Calculated properties

## ScTaO4 (P-4m2)
GW (G₀W₀@PBE) results
calculated band-gap energy: 3.81 eV